Calculated properties

| Compound | Space group | Method | Result |
|---|---|---|---|
| SiBr3F | Pnma | r²SCAN | density 2.85 g/cc; energy relative to competing phases 17 meV atom⁻¹; cohesive energy E_c 3.42 eV atom⁻¹ |
| MgNbOF5·4H2O | P21 | r2SCAN+U+rVV10 | magnetic moment per atom 0.00 μB per atom |